monoclinic BaMn2O4 (P21/m, monoclinic) by r2SCAN+U+rVV10 → mass per unit volume 5.36 g/cm^3, ΔE vs. competing phases 18 meV atom⁻¹